hydroxylated wz-ZnO(0001) (5.6 μ-OH nm⁻²), surface Zn atom (bonded to 4 O; 1.3 Å below the adsorbate-free surface's top heavy atom; one of 3 alike) beside the adsorbed product of the step O-ZnEt* + O3 → O-Zn(CH2CH2-OOOH)* (earlier: ZnEt2 binds at O-H and loses Et as C2H6), θ = 0.92 nm⁻² by PBEsol ΔSCF on r²SCAN+rVV10 geometries (remark: its lab check passed, but had no case like this; the slab has an unscreened polarization field; the slab's own field lowers the top's lines by roughly 0.2 eV against the substrate's; the product may have lower forms) → Zn 2p3/2 BE shift from the substrate signal 0.26 eV
pristine am-InGaZnO4 surface, surface Zn atom (bonded to 3 O, and to F of the adsorbate; 1.7 Å below the adsorbate-free surface's top heavy atom) beside reacted CF2 (split into CF (on Ga and O) and F (on Ga and Zn)), θ = 0.86 nm⁻² by PBEsol ΔSCF on r²SCAN+rVV10 geometries (remark: its lab check passed, but had no case like this; one small patch, and a learned potential made the glass; other products may be lower) → Zn 2p3/2 BE shift from the substrate signal 0.46 eV